Relaxed structures from a DFT study of a free-standing (100) film of 2 cation layers cut from polar orthorhombic (Pca21) HfO2; polar axis c, bare

They can include metastable forms, forms that only their symmetry keeps from distorting, and reference structures, such as a clean host or a free molecule. Many lattices were held, and may come from another functional. Learned potentials proposed many of the starting structures, and made any amorphous part.

A film (4 Hf and 8 O atoms), relaxed in r2SCAN+rVV10:
12
Lattice="5.0147 0 0 0 5.0381 0 0 0 18.5" pbc="T T F"
O 4.95 0.037 7
O 2.436 2.517 6.999
Hf 3.693 1.278 7.949
Hf 1.186 3.796 7.897
O 4.934 2.579 8.818
O 2.444 5.022 8.818
O 4.926 0.064 9.684
O 2.451 2.502 9.682
Hf 1.183 1.281 10.6
Hf 3.69 3.8 10.557
O 2.429 0.001 11.501
O 4.951 2.561 11.501

A film (4 Hf and 8 O atoms), relaxed in r2SCAN+rVV10:
12
Lattice="5.0147 0 0 0 5.0381 0 0 0 18.3" pbc="T T F"
O 0.304 0.603 7.025
O 2.812 4.599 7.025
Hf 3.687 1 8.036
Hf 1.18 4.203 8.036
O 2.34 2.503 8.757
O 4.848 2.699 8.757
O 4.848 0.18 9.543
O 2.34 5.022 9.543
Hf 1.18 1.684 10.264
Hf 3.687 3.519 10.264
O 2.812 2.08 11.275
O 0.304 3.122 11.275
